{"compound": "a-Si3N4 slab carrying 4.3 F and 4.3 NH per nm² of surface", "system": "etch step (*N)3SiF + CHF3(g) → (*N)2SiF2 + *N(CHF2) (CHF3 breaking the Si-N back bond), at the Si atom initially bonded to one F (1.58 Å) and three N (1.73, 1.77, 1.80 Å), 1.73 Å bond cleaved, 1.16 nm² surface cell", "method": "r2SCAN+rVV10", "remark": "its edge-sharing tetrahedra may be unusually reactive; one patch of a glass that a learned potential made; one site of one small amorphous model; the surface is metastable, as it has a lower form", "change in the cell's outward dipole (with the products adsorbed, from the surface before the step) [e Å]": -0.23}
{"compound": "InGaZnO4 in the amorphous phase", "system": "In atom (bonded to 5 O and 1 H; to 5 O without the defect; 2.02 Å from the defect) at interstitial H (charge -1; as H on metal; nearest metals In at 1.8 Å, In at 2.0 Å, Ga at 3.0 Å, Ga at 3.0 Å and In at 3.1 Å)", "method": "DFT (r2SCAN)", "remark": "such values missed their lab check, which had only other elements; a learned potential made the glass; usually not the lowest form at this charge; includes a lasting rearrangement of the glass", "quadrupole coupling C_Q of ¹¹⁵In [MHz]": -194, "field-gradient asymmetry η": 0.88}
{"compound": "gaseous HfF2Cl2⁺", "system": "doublet, cation of: dichlorodifluorohafnium", "method": "ωB97X-D3(BJ)", "Hf-F distance (center to ligand) [Å]": 1.858, "Hf-Cl distance (center to ligand) [Å]": 2.402, "Cl-Hf-Cl angle [degrees]": 68, "smallest Cl-Hf-F angle [degrees]": 116, "largest Cl-Hf-F angle [degrees]": 117, "F-Hf-F angle [degrees]": 115}
{"compound": "SrRu2As2", "space_group": "I4/mmm", "system": "cell and coordinates from the r²SCAN meta-GGA", "method": "hybrid DFT (HSE06)", "product ρλ of resistivity and mean free path (constant mean free path, along a) [×10⁻¹⁶ Ω m²]": 25.2, "product ρλ of resistivity and mean free path (constant mean free path, along c) [×10⁻¹⁶ Ω m²]": 23.4, "product ρλ of resistivity and mean free path (constant mean free path, from the conductivity's mean over directions) [×10⁻¹⁶ Ω m²]": 24.6}
{"compound": "TiCl4 adsorbed on fluorinated α-Al2O3(0001), with 15.3 bridging F per nm²", "system": "coverage 0.73 per nm², intact", "method": "r2SCAN+rVV10", "remark": "not checked against measurements", "adsorption energy (negative if bound) [eV]": -0.34}
{"compound": "bare C54-TiSi2(001) vs. a-SiO2 (4.1 OH/nm²)", "system": "initial uptake of Mo(C6H6)2 with no inhibitor, p_precursor = 10 Pa", "method": "transition-state theory on rev-vdW-DF2//r2SCAN+rVV10 (no better than guessing on published processes)", "remark": "this method missed its lab check on sticking probabilities; first steps on ideal surfaces, not a film's selectivity; one patch of a glass that a learned potential made; the limits are for a further step that takes 1 s or no time; the slab has a lower form; this approach missed its lab check on selectivity; uptake on SiO2 may be too low; uptake on TiSi2(001) may be too low", "lower limit of log10 of the uptake rate on TiSi2(001) over that on SiO2 (150 °C)": -6.5, "lower limit of log10 of the uptake rate on TiSi2(001) over that on SiO2 (250 °C)": -5.0, "lower limit of log10 of the uptake rate on TiSi2(001) over that on SiO2 (350 °C)": -4.0, "upper limit of log10 of the uptake rate on TiSi2(001) over that on SiO2 (150 °C)": -3.0, "upper limit of log10 of the uptake rate on TiSi2(001) over that on SiO2 (250 °C)": 0.4, "upper limit of log10 of the uptake rate on TiSi2(001) over that on SiO2 (350 °C)": 2.7}
{"compound": "initially clean amorphous HfO2 after adsorption of 15.1 HF/nm²", "system": "removal of one surface atom as HfF4(g), 1.20 nm² slab cell", "method": "rev-vdW-DF2//r2SCAN+rVV10", "remark": "not checked against measurements; a rebuilt layer, which a real surface needn't reach; an upper bound; one patch of a glass that a learned potential made", "removal energy (at the easiest site found, with any ligands taken from the surface) [eV]": 2.51}
{"compound": "Ni substituting for Al at the Σ5 (310)[001] symmetric tilt grain boundary in RuAl with the CsCl structure", "system": "substitutional at the most compressed Al site, one solute per 0.84 nm²", "method": "DFT (r2SCAN)", "remark": "not checked against measurements", "segregation energy from a substitutional site in bulk RuAl (negative if bound) [eV]": 0.12}